PbCd<sub>2</sub>Te<sub>3</sub> (Imm2) by MACE-MPA-0 (machine-learned potential) (remark: doubtful: the cell is unstable against strain in DFT) → shear modulus (Hill average) 4.17 GPa, Young's modulus (Hill average) 11.96 GPa, Poisson's ratio (Hill average) 0.433, longitudinal speed of sound in a polycrystal 2.535 km/s, transverse speed of sound in a polycrystal 0.871 km/s, elastic Debye temperature 85.52 K
VCr3 (Immm) by HSE12s (remark: without LO-TO splitting) → highest zone-center phonon 366 cm-1
Ti<sub>2</sub>TaBi (P4/mmm) by r2SCAN meta-GGA → lowest optical phonon at the zone centre (negative if imaginary) 102.1 cm⁻¹
Tl2SBr5Cl (I4mm) by optPBE-vdW → computed band gap 1.2 eV
Rb2PdAs2 (Cmcm) by MACE-MPA-0 (machine-learned potential) → formation energy -0.5 eV/atom
VAl (Cmmm) by r2SCAN meta-GGA (remark: doubtful) → lattice constant a 3.565 Å
ICl<sub>3</sub> (P-1), at 2 GPa by PBEsol+D3 → lowest optical phonon at the zone centre (negative if imaginary) 61.56 cm⁻¹
CaMgZn (I4mm) by PET-OMat-S (machine-learned potential) (remark: without LO-TO splitting) → highest zone-center phonon 213 cm-1
Y<sub>2</sub>PbSnO<sub>6</sub> (R-3) by BLYP → volume 17 Å³/atom
Mg<sub>2</sub>CdZnSe<sub>4</sub> (Amm2) by PET-MAD-S 1.6 (machine-learned potential) → formation energy -1.1 eV/atom
Na<sub>2</sub>InYI<sub>6</sub> (R3) by r2SCAN+D3(BJ) → computed band gap 2.7 eV
Ti<sub>2</sub>N (P-3m1), constrained to the Hf<sub>2</sub>N lattice by r2SCAN meta-GGA → lowest optical phonon at the zone centre (negative if imaginary) 185.9 cm⁻¹
KYS<sub>2</sub> (R-3m) by WC → lowest optical phonon at the zone centre (negative if imaginary) 108.3 cm⁻¹
NaLiCdO<sub>2</sub> (P3m1), (11-20) biaxial strain, ε = -1.5% by r2SCAN+D4 (remark: without LO-TO splitting) → highest zone-center phonon 512 cm-1
Mg<sub>3</sub>Ti<sub>2</sub> (R-3m) by r2SCAN meta-GGA → density of states within about 0.2 eV of the Fermi level 0.652 states/eV per atom
Ga3Al2AsSb4 (R3m) by r2SCAN meta-GGA → volume 28 Å³/atom
Ta<sub>3</sub>Nb<sub>5</sub>Au<sub>2</sub> (Amm2), at 8 GPa by PET-MAD-S 1.6 (machine-learned potential) (remark: without LO-TO splitting) → highest zone-center phonon 219 cm-1
Zr<sub>2</sub>InMg (P4/mmm), constrained to the Zr<sub>2</sub>InAl lattice by DFT (PBEsol) (remark: doubtful) → resistivity times mean free path, ρλ (along c) 23.04 10⁻¹⁶ Ω m²
LiMgCuSn (F-43m), constrained to the LiMgPtSn lattice by r2SCAN meta-GGA → electron-phonon coupling constant λ 0.230, electrons' mean free path at 300 K 19.46 nm
SnPb<sub>2</sub>SSe<sub>2</sub> (P-3m1) by DFT-LDA → formation energy -0.6 eV/atom
RaAu2Cl6 (Immm) by HSE06 hybrid DFT → computed band gap 0.0 eV
MgCdGe<sub>2</sub>Bi<sub>4</sub> (I-4) by DFT (PBEsol) → density of states within about 0.4 eV of the Fermi level 0.168 states/eV per atom
α-CdP<sub>2</sub>, -0.5% uniaxial strain parallel to [010] by PBEsol+D3 → energy relative to the unstrained cell 0.105 meV/atom, uniaxial stress, positive in tension -0.312 GPa
SrCaLi<sub>2</sub>P<sub>2</sub> (P-3m1) by DFT (PBEsol) → static dielectric constant 27
YAlCl6 (C2) by rVV10 → volume 26 Å³/atom
EuGe2-type BaSi<sub>2</sub> by DFT (PBEsol) → resistivity from phonons at 300 K (in the basal plane) 22.88 μΩ cm, resistivity from phonons at 300 K (along c) 41.68 μΩ cm, electron-phonon coupling constant λ 0.420, electrons' mean free path at 300 K 7.841 nm
YHfN<sub>2</sub> (R-3m) by DFT (PBEsol) → resistivity times mean free path, ρλ (mean over directions) 11.64 10⁻¹⁶ Ω m², resistivity times mean free path, ρλ (in the basal plane) 12.17 10⁻¹⁶ Ω m², resistivity times mean free path, ρλ (along c) 10.71 10⁻¹⁶ Ω m², Poisson's ratio (Hill average) 0.206, longitudinal speed of sound in a polycrystal 6.766 km/s, transverse speed of sound in a polycrystal 4.116 km/s
LiSb<sub>3</sub>O<sub>4</sub>Br<sub>2</sub> (Amm2) by DD-RSH-CAM → computed smallest direct gap 3.948 eV
hexagonal MnPtGa (P63/mmc) by PET-OMat-S (machine-learned potential) → lowest optical phonon at the zone centre (negative if imaginary) 60.88 cm⁻¹
MoZnInF<sub>6</sub> (P312) by HISS → volume 18 Å³/atom
HfTaGa (P4/nmm) by WC (remark: doubtful) → density of states within about 0.4 eV of the Fermi level 0.715 states/eV per atom
Ag<sub>2</sub>HgSnS<sub>4</sub> (I-42m), -0.5% uniaxial strain parallel to [001] by MACE-MPA-0 (machine-learned potential) (remark: without LO-TO splitting) → highest zone-center phonon 298 cm-1